Q: What does HSE give for S replacing O (S(O)) in monoclinic ZrO2 (P21/c, #14) (3-fold Zr-coordinated O site, mean distance 2.09 Å, total magnetic moment 0 μB for q = +2 and 1 μB for q = +1) (remark: it has rearranged away from the named sites; one charge is never the lowest (negative U); the host also self-traps holes; such energies were too low in their lab check)?
A: The vertical emission energy for radiative hole capture at charge state +1 is 0.33 eV and the vertical hole photoionization energy of the defect in charge state +2 is 4.74 eV.

Q: What does r²SCAN give for a native Hf interstitial (Hf(i)) in baddeleyite-type HfO2 (net magnetization 0 μB (q = +4), 1 μB (q = +3)) (remark: such energies were too low in their lab check)?
A: The vertical emission energy for radiative electron capture at charge state +4 is 1.30 eV and the vertical optical transition energy for electron ionization at q = +3 is 2.90 eV.

Task: estimate the HSE result for a H–P defect pair (H(i)–P(Si)) in 4H-SiC (at a hexagonal (h) Si lattice site, total spin moment 1 μB in the +1 charge state and 0 μB in the 0 charge state, a metastable rather than ground state in the +1 charge state) (remark: one charge is never the lowest (negative U); such energies were too low in their lab check).
Answer: vertical emission energy for radiative electron capture at charge state +1 1.66 eV and vertical hole photoionization energy of the defect in charge state +1 1.48 eV

Task: estimate the r²SCAN result for C on N's site in wurtzite AlN (P63mc) (net spin 0 μB at charge +3 and 1 μB at charge +2) (remark: one charge is never the lowest (negative U); the spin is unsure; one charge would lose its carrier to a band; such energies were too low in their lab check).
Answer: vertical emission energy for radiative electron capture at charge state +3 3.78 eV and vertical hole photoionization energy of the defect in charge state +3 1.13 eV

Q: What does r²SCAN give for the Ti interstitial (Ti(i)) in Si-I (net magnetization 3 μB (q = +1), 2 μB (q = 0)) (remark: this level is far from its measurements; such energies were too low in their lab check)?
A: The vertical emission energy for radiative electron capture at charge state +1 is 0.05 eV, the vertical optical transition energy for electron ionization at q = 0 is 0.12 eV, the vertical emission energy for radiative hole capture at charge state 0 is 0.66 eV and the vertical hole photoionization energy of the defect in charge state +1 is 0.72 eV.

Task: estimate the r²SCAN result for a vacancy–Sc defect pair (Va(Ga)–Sc(Ga)) in wurtzite GaN (net magnetization 2 μB (q = +1), 3 μB (q = 0)) (remark: may be a broken-symmetry spin state; the spin is unsure; the pair isn't bound at some charges; one charge would lose its carrier to a band; such energies were too low in their lab check).
Answer: vertical emission energy for radiative electron capture at charge state +1 2.12 eV and vertical hole photoionization energy of the defect in charge state +1 0.24 eV

Task: estimate the DD-r2SCAN result for a vacancy of Zn in wurtzite ZnO (P63mc) (net spin 1 μB at charge -1 and 0 μB at charge -2) (remark: such values missed their lab check).
Answer: vertical emission energy for radiative electron capture at charge state -1 0.76 eV, vertical optical transition energy for electron ionization at q = -2 2.49 eV, vertical emission energy for radiative hole capture at charge state -2 0.86 eV and vertical hole photoionization energy of the defect in charge state -1 2.59 eV

Q: What does HSE give for a Sn–Mg defect pair (Sn(Si)–Mg(Si)) in α-quartz SiO2 (net magnetization 0 μB (q = 0), 1 μB (q = -1)) (remark: it has rearranged away from the named sites; a lower electronic state was found; such energies were too low in their lab check)?
A: The vertical emission energy for radiative electron capture at charge state 0 is 0.80 eV, the vertical optical transition energy for electron ionization at q = -1 is 7.81 eV and the vertical hole photoionization energy of the defect in charge state 0 is 7.02 eV.